Calculated properties

At the DFT-r2SCAN level, an O atom (bonded to 4 In; 2.52 Å from the defect) at an O vacancy (charge +2; the missing O was bonded to 4 In; nearest metals In at 2.3 Å, In at 2.3 Å, In at 2.3 Å, In at 2.5 Å and In at 3.3 Å) in a-In-Zn-O (cation ratio In:Zn = 1:1) (remark: not checked against measurements; a learned potential made the glass; the structure isn't a minimum in HSE06; includes a lasting rearrangement of the glass; without the cell's charged background, about 0.2 eV higher per unit of positive charge; with the core hole its sign may differ) shows an O 1s BE shift (initial state only) vs. mean O BE of the defect-free film of -0.29 eV and an initial-state O 1s core-level shift (CLS) from the same atom's binding energy in the pristine structure of 0.35 eV.
At the DFT-r2SCAN level, an O atom (bonded to 1 In and 3 Zn; 2.94 Å from the defect) at an O vacancy holding one H (charge +1; as H on metal; the missing O was bonded to 3 In and 1 Zn; nearest metals Zn at 2.1 Å, In at 2.1 Å, In at 2.6 Å, In at 3.1 Å and In at 3.2 Å) in a-In-Zn-O (cation ratio In:Zn = 1:2) (remark: not checked against measurements; a learned potential made the glass; without the cell's charged background, about 0.2 eV higher per unit of positive charge; with the core hole its sign may differ) shows an O 1s BE shift (initial state only) vs. mean O BE of the defect-free film of -0.03 eV and an initial-state O 1s core-level shift (CLS) from the same atom's binding energy in the pristine structure of 0.05 eV.
According to DFT-r2SCAN, an O atom (bonded to 3 In and 1 Zn; 3.40 Å from the defect) at interstitial H (charge -1; as H on metal; nearest metals In at 1.8 Å, Zn at 2.0 Å, Zn at 2.5 Å, Ga at 3.2 Å and Zn at 3.2 Å) in a-InGaZnO$_{4}$ cooled at a rate of 270 × 10¹² K/s (remark: not checked against measurements; a learned potential made the glass; usually not the lowest form at this charge; includes a lasting rearrangement of the glass; without the cell's charged background, about 0.2 eV higher per unit of positive charge; with the core hole its sign may differ) has an O 1s BE shift (initial state only) vs. mean O BE of the defect-free film of -0.88 eV and an initial-state O 1s core-level shift (CLS) from the same atom's binding energy in the pristine structure of -0.85 eV.
According to DFT-r2SCAN, an O atom (bonded to 2 Ga and 2 Zn; 3.02 Å from the defect) at interstitial H (charge -1; as a hydroxyl; nearest metals Zn at 2.6 Å, Ga at 2.6 Å, In at 2.8 Å, Ga at 2.9 Å and Zn at 3.3 Å) in a-In–Ga–Zn–O with cation ratio In:Ga:Zn = 3:2:1 (remark: not checked against measurements; a learned potential made the glass; metals trap two of the electrons, and in HSE06 such forms are almost never as stable as charge +1; includes a lasting rearrangement of the glass; without the cell's charged background, about 0.2 eV higher per unit of positive charge; with the core hole its sign may differ) has an O 1s BE shift (initial state only) vs. mean O BE of the defect-free film of 0.47 eV and an initial-state O 1s core-level shift (CLS) from the same atom's binding energy in the pristine structure of 0.03 eV.
At the DFT-r2SCAN level, an O atom (bonded to 3 In and 1 Zn; 3.63 Å from the defect) at interstitial H (charge +1; as a hydroxyl; nearest metals Zn at 2.3 Å, In at 2.6 Å, In at 2.7 Å, In at 2.8 Å and In at 2.8 Å) in a-In-Zn-O (cation ratio In:Zn = 2:1) (remark: not checked against measurements; a learned potential made the glass; without the cell's charged background, about 0.2 eV higher per unit of positive charge; with the core hole its sign may differ) shows an O 1s BE shift (initial state only) vs. mean O BE of the defect-free film of 0.14 eV and an initial-state O 1s core-level shift (CLS) from the same atom's binding energy in the pristine structure of 0.07 eV.
At the DFT-r2SCAN level, an O atom (neighbours Zn at 2.00 Å (which has 4 O), In at 2.10 Å (5 O), In at 2.16 Å (6 O), In at 2.53 Å (6 O)) in a-In–Ga–Zn–O with cation ratio In:Ga:Zn = 3:1:1 (pristine structure from quench run 4) (remark: not checked against measurements; a learned potential made the glass) shows an O 1s BE shift (initial state only) vs. mean O BE of the defect-free film of -0.01 eV.
At the DFT-r2SCAN level, an O atom (bonded to 3 In; 2.84 Å from the defect) at an O vacancy holding two H (charge 0; as two H on metals; the missing O was bonded to 3 In and 1 Zn; nearest metals In at 2.1 Å, In at 2.2 Å, Zn at 2.3 Å, In at 3.1 Å and In at 3.2 Å) in a-In–Ga–Zn–O with cation ratio In:Ga:Zn = 10:1:1 (remark: not checked against measurements; a learned potential made the glass; with the core hole its sign may differ) shows an O 1s BE shift (initial state only) vs. mean O BE of the defect-free film of -0.30 eV and an initial-state O 1s core-level shift (CLS) from the same atom's binding energy in the pristine structure of -0.30 eV.
According to DFT-r2SCAN, an O atom (bonded to 2 In and 2 Zn; 3.93 Å from the defect) at an O vacancy holding one H (charge -1; as H on metal; the missing O was bonded to 2 In and 1 Ga; nearest metals In at 1.9 Å, Ga at 2.1 Å, In at 2.3 Å, Zn at 2.7 Å and Zn at 3.2 Å) in a-In–Ga–Zn–O with cation ratio In:Ga:Zn = 2:1:1 (remark: not checked against measurements; a learned potential made the glass; it may ionize in a larger cell; metals trap two of the electrons, and in HSE06 such forms are almost never as stable as charge +1; without the cell's charged background, about 0.2 eV higher per unit of positive charge; with the core hole its sign may differ) has an O 1s BE shift (initial state only) vs. mean O BE of the defect-free film of -0.40 eV and an initial-state O 1s core-level shift (CLS) from the same atom's binding energy in the pristine structure of 0.04 eV.
At the DFT-r2SCAN level, an O atom (bonded to 3 In; 3.27 Å from the defect) at interstitial H (charge -1; as H on metal; nearest metals In at 2.0 Å, In at 2.1 Å, In at 2.3 Å, Zn at 2.8 Å and Ga at 3.4 Å) in a-In–Ga–Zn–O with cation ratio In:Ga:Zn = 5:1:3 (remark: not checked against measurements; a learned potential made the glass; usually not the lowest form at this charge; without the cell's charged background, about 0.2 eV higher per unit of positive charge; with the core hole its sign may differ) shows an O 1s BE shift (initial state only) vs. mean O BE of the defect-free film of -0.43 eV and an initial-state O 1s core-level shift (CLS) from the same atom's binding energy in the pristine structure of 0.09 eV.
At the DFT-r2SCAN level, an O atom (bonded to 2 In, 1 Ga and 1 Zn; to 1 In, 1 Ga and 1 Zn without the defect; 2.50 Å from the defect) at interstitial H (charge -1; as a hydroxyl; nearest metals Ga at 2.4 Å, Zn at 2.6 Å, In at 2.9 Å, Zn at 3.0 Å and Zn at 3.0 Å) in a-In–Ga–Zn–O with cation ratio In:Ga:Zn = 1:3:2 (remark: not checked against measurements; a learned potential made the glass; metals trap two of the electrons, and in HSE06 such forms are almost never as stable as charge +1; includes a lasting rearrangement of the glass; without the cell's charged background, about 0.2 eV higher per unit of positive charge; with the core hole its sign may differ) shows an O 1s BE shift (initial state only) vs. mean O BE of the defect-free film of -0.32 eV and an initial-state O 1s core-level shift (CLS) from the same atom's binding energy in the pristine structure of -0.36 eV.
According to DFT-r2SCAN, an O atom (bonded to 3 In; 3.46 Å from the defect) at an O vacancy holding two H (charge 0; as two H on metals; the missing O was bonded to 4 In; nearest metals In at 2.2 Å, In at 2.2 Å, In at 2.2 Å, In at 2.3 Å and In at 3.7 Å) in a-In–Ga–Zn–O with cation ratio In:Ga:Zn = 4:1:1 (remark: not checked against measurements; a learned potential made the glass; includes a lasting rearrangement of the glass; with the core hole its sign may differ) has an O 1s BE shift (initial state only) vs. mean O BE of the defect-free film of -0.66 eV and an initial-state O 1s core-level shift (CLS) from the same atom's binding energy in the pristine structure of -0.22 eV.
At the DFT-r2SCAN level, an O atom (bonded to 2 In and 2 Zn; 3.45 Å from the defect) at interstitial H (charge -1; as a hydroxyl; nearest metals Zn at 2.2 Å, In at 2.4 Å, Zn at 2.5 Å, In at 2.6 Å and Zn at 2.6 Å) in amorphous In-Zn oxide (In:Zn = 1:3) (remark: not checked against measurements; a learned potential made the glass; it may ionize in a larger cell; metals trap two of the electrons, and in HSE06 such forms are almost never as stable as charge +1; includes a lasting rearrangement of the glass; without the cell's charged background, about 0.2 eV higher per unit of positive charge; with the core hole its sign may differ) shows an O 1s BE shift (initial state only) vs. mean O BE of the defect-free film of -0.47 eV and an initial-state O 1s core-level shift (CLS) from the same atom's binding energy in the pristine structure of -0.43 eV.